Calculated properties

compound & space group & case & theory & remark & result \\
\hline
lone S atom on a single substrate-free layer of pristine 2D h-BN & - & - & HSE06-D3(BJ) on r2SCAN+rVV10 geometries & r2SCAN+rVV10 missed the one such barrier measured; bonds of the sheet break open; partly strain, at r2SCAN+rVV10's lattice constant & E(TS) − E(sheet) − E(free atom) for passage through the sheet 6.11 eV \\
amorphous SiO_x network with stoichiometry x = 1.5 (represented by Si44O66) & - & one H2O molecule, site of lowest insertion energy in one supercell, nearest atom of the unperturbed glass 2.69 Å from its center, tightest contact H–O 1.88 Å & rev-vdW-DF2 on r2SCAN+rVV10 geometries & not checked against measurements; the glass is a bond-switching model & E_sol (vs. free gas, < 0 if bound) -0.58 eV \\
Rh5Si3 & #55 & geometry optimized at the r²SCAN level, axis convention c < a < b & DFT (PBEsol) & - & a-axis ρ₀λ figure of merit in the constant-mean-free-path approximation 16.7 ×10⁻¹⁶ Ω m²; ρλ along the b axis at constant λ 27.6 ×10⁻¹⁶ Ω m²; (ρ₀λ)_c, constant mean free path 15.9 ×10⁻¹⁶ Ω m²; resistivity × mean free path (constant MFP, based on direction-averaged conductivity) 18.9 ×10⁻¹⁶ Ω m² \\
NH2 adsorbed on chlorinated monoclinic HfO2(-111), with 2.3 terminal Cl and 6.9 bridging Cl per nm² & - & coverage 0.76 per nm², intact & r2SCAN+rVV10 & not checked against measurements & adsorption energy, defined as E(adsorbate/surface) − E(surface) − E(free adsorbate) -0.83 eV \\
GaPt3 & #140 & geometry optimized at the r²SCAN level & hybrid DFT (HSE06) & the lattice has imaginary phonons at 295 K in one or more functionals & ballistic conductance per unit area across the (001) plane 0.500 ×10¹⁵ S/m²; ballistic conductance per unit area across the (100) plane 0.574 ×10¹⁵ S/m²; ballistic conductance per unit area across the (110) plane 0.591 ×10¹⁵ S/m²; ballistic conductance per unit area across the (101) plane 0.573 ×10¹⁵ S/m²; ballistic conductance per unit area across the (111) plane 0.582 ×10¹⁵ S/m² \\
amorphous InGaZnO4 & - & O atom (of those within 4 Å) whose 1s level changes most at an O vacancy (charge 0) & r2SCAN with a full core hole & such values missed their lab check; a learned potential made the glass; some sites may ionize in a larger cell; some sites include a lasting rearrangement of the glass & average centre of mass of the K-edge X-ray absorption spectra of the 3 oxygen atoms bound to 2 Ga and 1 Zn, taken between 528 and 548 eV with 1 eV broadening on an energy axis calibrated to the measured ZnO peak 538.75 eV; average centre of mass of the K-edge X-ray absorption spectra of the 6 oxygen atoms bound to 1 Ga and 2 Zn, taken between 528 and 548 eV with 1 eV broadening on an energy axis calibrated to the measured ZnO peak 538.64 eV; average centre of mass of the K-edge X-ray absorption spectra of the 6 oxygen atoms bound to 2 In and 1 Ga, taken between 528 and 548 eV with 1 eV broadening on an energy axis calibrated to the measured ZnO peak 538.56 eV; normalized first moment of the O K-edge absorption spectrum over 528–548 eV (1 eV broadening, calibrated to the measured ZnO peak, 8-site average for O bound to 2 In, 1 Ga and 1 Zn) 538.53 eV; average centre of mass of the K-edge X-ray absorption spectra of the 3 oxygen atoms bound to 2 In and 2 Zn, taken between 528 and 548 eV with 1 eV broadening on an energy axis calibrated to the measured ZnO peak 538.64 eV; average centre of mass of the K-edge X-ray absorption spectra of the 3 oxygen atoms bound to 3 In and 1 Ga, taken between 528 and 548 eV with 1 eV broadening on an energy axis calibrated to the measured ZnO peak 538.37 eV \\
clean Mo(110) & - & C atom (bonded to 3 H and N; one of 2 alike) of intact adsorbed SiMe3(NMe2), surface coverage 0.89 nm⁻² & RPBE ΔSCF on r2SCAN+rVV10 geometries & not checked against measurements; at best metastable, as a reacted form is lower & shift in carbon 1s binding energy, after adding the work function of the surface without adsorbate, from that of C bonded to 3 H and one N in N,N-dimethyltrimethylsilylamine vapour -0.83 eV \\
gaseous CH3CH2OSi(CH2CH2CH2)(OCH2CH3)2 & - & - & ωB97M-V//ωB97X-D3(BJ) & not checked against measurements & adiabatic electron affinity (rearranged anion) 1.31 eV \\
polar Pca2₁ ZrO2 containing Ca on 3.12% of cation sites together with compensating O-site vacancies on 1.56% of O sites & - & ε = +3% (biaxial), (001) film, Zr31CaO63 SQS supercell, uniform P reversal along the tetragonal-mediated path & DFT (PBEsol) & not checked against measurements; the tetragonal structure is no minimum here, so the path may pass by others & reaction energy of polarization switching, E_final − E_initial, without dopant rearrangement 7.6 meV per formula unit; ½ΔP on switching, c-axis component 37.4 μC/cm² \\
zinc blende GaN with Sc on 33.3% of the cation sites & - & stress-free, one quasi-random Ga32Sc16N48 cell & HSE06 on r2SCAN+rVV10 geometries & not checked against measurements & valence-band-edge shift from the wurtzite phase, referenced to the anions -0.18 eV; conduction band minimum relative to that of the wurtzite phase, anion-aligned 0.00 eV \\
aqueous-phase scission of the silicon–oxygen bond in Si(OSiH3)2F-OSiH3 (a molecular model for SiO2) by the HF2⁻ ion & - & 1 M etchant plus 3 more explicit water molecules, associative channel, second alternative to the lowest channel identified & DLPNO-CCSD(T)/CBS//B3LYP-D4 plus ωB97M-V/SMD solvation & this method missed its lab check & Gibbs energy of activation at 25 °C taken as the largest increase from the reactants or any preceding minimum 56.2 kJ mol⁻¹ \\
H⁻ + InHBr⁺ ion-pair channel of gas-phase InH2Br under electron impact & - & - & B2GP-PLYP-D3(BJ)//ωB97X-D3(BJ) & not checked against measurements & E_th (thermochemical, 0 K) 9.53 eV \\